Calculated properties

Crystal; Space group; System; Method; Result
NiPt6Ge; #69; -; DFT-r2SCAN; energy of formation -0.14 eV per atom
LaFe4Cm3O12; #6; -; r2SCAN+U; energy of formation -2.75 eV per atom
Sc2PtAl3; #166; -; DFT-r2SCAN; states at the Fermi level 0.66 per eV per atom
LaMgAl3; I-4m2; -; DFT-r2SCAN; "nearest neighbours (Al–Al) 2.54 Å; nearest neighbours (Mg–Al) 2.73 Å; nearest neighbours (La–Al) 3.37 Å"
Ni12Ga3Al; #123; -; DFT-r2SCAN; net moment 0.24 μB per atom
ZrOF2; #29; -; r2SCAN+rVV10; "electron mass (along c) 1.8 m_e; electron mass (along a) 8.0 m_e; electron mass (along b) 18 m_e"
Ni4Ga3Ge; #146; -; DFT-r2SCAN; "shear modulus 75.1 GPa; Young's modulus 196 GPa; Poisson ratio 0.30; density 8.73 g/cm³; hydrostatic bulk modulus 164 GPa; universal anisotropy index 0.05"
Li9Mg3(PO4)4F3; #173; -; DFT-r2SCAN; "mean Bader basin volume (Li) 3.2 Å³; mean Bader basin volume (Mg) 4.5 Å³; mean Bader basin volume (P) 2.7 Å³; mean Bader basin volume (O) 15.7 Å³; mean Bader basin volume (F) 13.1 Å³"
MoNi6Cu; #123; -; DFT-r2SCAN; "states at the Fermi level per eV per atom of its element (Mo 4d) 0.57; states at the Fermi level per eV per atom of its element (Ni 3d) 0.70; states at the Fermi level per eV per atom of its element (Cu 3d) 0.28"
Be3WN4; #31; -; r2SCAN+SOC; "valence spin splitting 8 meV; conduction spin splitting 40 meV"
YMgRhAu; #216; -; DFT-r2SCAN; energy of formation -0.69 eV per atom
WOCl4; #79; -; r2SCAN+rVV10; "bulk over shear modulus 1.45; longitudinal sound speed 2.74 km/s; transverse sound speed 1.64 km/s; mean sound speed 1.82 km/s; Debye temperature 190 K; minimum lattice thermal conductivity 0.41 W/(m K)"
LaPt2Zn4; #136; -; DFT-r2SCAN; "electrons per atom (filled shells, La 5d) 2.4; band centre from the Fermi level (filled shells, La 5d) -3.21 eV; electrons per atom (filled shells, La 4f) 0.2; band centre from the Fermi level (filled shells, La 4f) -2.35 eV; electrons per atom (filled shells, Pt 5d) 9.2; band centre from the Fermi level (filled shells, Pt 5d) -3.53 eV"
NaFe2Mo2O8(OH)·H2O; #8; -; r2SCAN+U; "mean Bader basin volume (Na) 8.9 Å³; mean Bader basin volume (Fe) 9.6 Å³; mean Bader basin volume (Mo) 10.7 Å³; mean Bader basin volume (O) 15.4 Å³; mean Bader basin volume (H) 1.4 Å³"
CaCoSi4O10; #68; -; r2SCAN+U; energy of formation -2.94 eV per atom
Sr6N3Br2F; #164; -; DFT-r2SCAN; mean electron mass 0.46 electron masses
SnC2O4; #15; -; r2SCAN+rVV10; "shear modulus 9.6 GPa; Young's modulus 25.0 GPa; Poisson ratio 0.30; density 3.68 g/cm³; hydrostatic bulk modulus 19.0 GPa; universal anisotropy index 10"
LiNd5S8; #82; -; DFT-r2SCAN; volume 22.4 Å³ per atom
Ba2RhIrZn6; R-3m; -; DFT-r2SCAN; "colour CIELAB (L*) 70; colour CIELAB (a*) -10; colour CIELAB (b*) 5; colour CIELAB (C*) 11"
HfTiCu2Ge4; P4mm; -; DFT-r2SCAN; "mean Bader basin volume (Hf) 13.9 Å³; mean Bader basin volume (Ti) 10.6 Å³; mean Bader basin volume (Cu) 12.6 Å³; mean Bader basin volume (Ge) 18.5 Å³"
La2NiSi3; #191; -; DFT-r2SCAN; "nearest neighbours (Ni–Si) 2.28 Å; nearest neighbours (La–Si) 3.20 Å"
Ba3MnGe2O8; #164; -; r2SCAN+U; "mean Bader basin volume (Ba) 23.2 Å³; mean Bader basin volume (Mn) 9.7 Å³; mean Bader basin volume (Ge) 7.8 Å³; mean Bader basin volume (O) 15.0 Å³"
C14H20MnN2O14; #2; -; r2SCAN+U+rVV10; "quadrupole coupling size (Mn) 14.1 MHz; highest NQR line (Mn) 3.77 MHz"
NaLuCr2O8; I-4m2; -; DFT-r2SCAN; computed least direct gap 2.39 eV
Fe7Ni2; #164; -; DFT-r2SCAN; site moments (Ni) 1.07 μB
Zr2Br3Cl; #31; -; DFT-HSE06; computed band gap 1.03 eV
La2TaIr3Si4; #115; -; DFT-r2SCAN; "states at Fermi level with spin-orbit coupling 0.55 per eV per atom; cohesive energy with spin-orbit coupling 6.23 eV/atom"
Ti3Sn2O10; #35; 119Sn Mössbauer spectroscopy; DFT-r2SCAN; mean isomer shift against CaSnO3 or SnO2 0.06 mm/s
Ag3Au8Zn2; #65; -; DFT-r2SCAN; "colour CIELAB (L*) 91; colour CIELAB (a*) -4; colour CIELAB (b*) 13; colour CIELAB (C*) 13"
CsCd4Sb3; #123; 121Sb Mössbauer spectroscopy; r2SCAN+rVV10; mean isomer shift against InSb -0.10 mm/s
Ba2LuCrO6; Fm-3m; -; r2SCAN+U; net moment 0.10 μB per atom
Fe2Ni6Cu; #12; -; DFT-r2SCAN; net moment 1.11 μB per atom